DFT results

We ran r2SCAN on Ti₂IrPdSi₄ (space group Pm) ((001) in-plane biaxial strain of +3%, no out-of-plane cell relaxation) (remark: doubtful) and found that its energy relative to the unstrained cell is 23.35 meV/atom.
When ordered Mg₀.₅Zn₀.₅Te (space group P3m1) (+1.5% equibiaxial strain in (112̄0)) is calculated with PBEsol, the energy relative to the unstrained cell is 2.999 meV/atom and the mean in-plane stress, positive in tension is 1.080 GPa.
When an isolated sheet of tin diselenide (under an in-plane biaxial strain of +1.2%) is calculated with revPBE, the energy relative to the unstrained cell is 2.425 meV/atom and the mean in-plane stress, positive in tension is 0.799 N/m.
When LaAl₂Ge₂ (space group P3̄m1) (+1.5% equibiaxial strain in (0001)) is calculated with PET-MAD-S 1.6 (machine-learned potential), the energy relative to the unstrained cell is 3.461 meV/atom and the mean in-plane stress, positive in tension is 1.628 GPa.
When Ti₄CN₃ (space group R3̄m) (-1.5% equibiaxial strain in (0001)) is calculated with PET-OMAD-S (machine-learned potential), the energy relative to the unstrained cell is 6.874 meV/atom and the mean in-plane stress, positive in tension is -7.841 GPa.
We ran CHGNet 0.3.0 (machine-learned potential) on BaCaTi₂O₆ (space group P4/mmm) (applied [110]–[001] shear of +6.75%) and found that its energy relative to the unstrained cell is 12.20 meV/atom and its shear stress is 4.819 GPa.
We ran PET-OMAD-S+D3(BJ) (machine-learned potential) on an isolated sheet of WMoSe₃Te (uniaxial strain ε_yy = +0.75%, y in-plane and ⊥ shortest lattice vector) and found that its energy relative to the unstrained cell is 0.575 meV/atom and its uniaxial stress, positive in tension is 0.786 N/m.
When TeSe₃ (space group P4/mmm) (+0.8% uniaxial deformation along [001]) is calculated with LDA (remark: doubtful), the energy relative to the unstrained cell is 0.366 meV/atom.
We ran PBE+D3(BJ) on Sn3GeS2Se6 (space group P-3m1) (+1.6% biaxial strain in the (0001) plane) and found that its energy relative to the unstrained cell is 4.461 meV/atom and its mean in-plane stress, positive in tension is 1.810 GPa.
We ran PBEsol on RuAl₂ (space group Fddd) (uniaxial [100] strain of +2%, laterally clamped) and found that its energy relative to the unstrained cell is 5.462 meV/atom and its uniaxial stress, positive in tension is 6.553 GPa.
We ran MEAM (force field) on Ni₅Pd₃ (space group I4/mmm) ((001) in-plane biaxial strain of +1%, no out-of-plane cell relaxation) and found that its energy relative to the unstrained cell is 3.088 meV/atom and its mean in-plane stress, positive in tension is 3.806 GPa.
We ran PBEsol on B₅P₃As₂ (space group R3m) (-1.5% uniaxial deformation along [0001]) and found that its energy relative to the unstrained cell is 3.404 meV/atom and its uniaxial stress, positive in tension is -5.832 GPa.
We ran PBE on ordered Ga₀.₂Al₀.₈As (space group R3m) (+1.2% equibiaxial strain in (0001)) and found that its energy relative to the unstrained cell is 3.058 meV/atom and its mean in-plane stress, positive in tension is 1.739 GPa.
We ran PBEsol on Ga₄Al₂N₃P₃ (space group P3m1) (-1% equibiaxial strain in (0001)) and found that its energy relative to the unstrained cell is 2.328 meV/atom and its mean in-plane stress, positive in tension is -2.476 GPa.
We ran PET-OMAD-S (machine-learned potential) on ordered Zr₀.₂₅Ti₀.₇₅Si (space group Pm) (+2.4% equibiaxial strain in (001)) and found that its energy relative to the unstrained cell is 14.17 meV/atom and its mean in-plane stress, positive in tension is 5.991 GPa.
When WMoS₂Se₂ (space group P6̄m2) (+1.2% equibiaxial strain in (0001)) is calculated with optB86b-vdW, the energy relative to the unstrained cell is 4.125 meV/atom and the mean in-plane stress, positive in tension is 2.897 GPa.
When Ga₆AlN₇ (space group C2/m) ((100) in-plane biaxial strain of +1%, no out-of-plane cell relaxation) is calculated with PBE, the energy relative to the unstrained cell is 2.931 meV/atom and the mean in-plane stress, positive in tension is 4.800 GPa.
We ran PBEsol on SnSi₆C₇ (space group R3m) (-1.5% uniaxial deformation along [11̄00]) and found that its energy relative to the unstrained cell is 3.259 meV/atom and its uniaxial stress, positive in tension is -6.212 GPa.
When IrCo (space group R-3m) (-2.4% biaxial strain in the (11-20) plane) is calculated with SevenNet-l3i5 (machine-learned potential), the energy relative to the unstrained cell is 26.58 meV/atom and the mean in-plane stress, positive in tension is -14.07 GPa.
When Ni2GeSi (space group Pmn21) (+2% biaxial strain in the (001) plane, other dimensions held) is calculated with PBEsol (remark: doubtful), the energy relative to the unstrained cell is 11.61 meV/atom.
When an isolated sheet of Sn₂PtS₄Se₂ (under an in-plane biaxial strain of -0.8%) is calculated with PET-MAD-S 1.6 (machine-learned potential), the energy relative to the unstrained cell is 1.497 meV/atom and the mean in-plane stress, positive in tension is -0.769 N/m.
We ran PET-OMat-S+D3(BJ) (machine-learned potential) on CdI2-type magnesium bromide (space group P3̄m1) (-0.5% equibiaxial strain in (0001)) and found that its energy relative to the unstrained cell is 0.329 meV/atom and its mean in-plane stress, positive in tension is -0.409 GPa.
We ran r2SCAN on an isolated sheet of BiSbTe₃ (under an in-plane biaxial strain of +1.5%) and found that its energy relative to the unstrained cell is 3.481 meV/atom and its mean in-plane stress, positive in tension is 1.115 N/m.
We ran LDA on ordered Mg₀.₅Zn₀.₅O (space group R3̄m) (-1.5% uniaxial deformation along [112̄0]) and found that its energy relative to the unstrained cell is 1.786 meV/atom and its uniaxial stress, positive in tension is -4.217 GPa.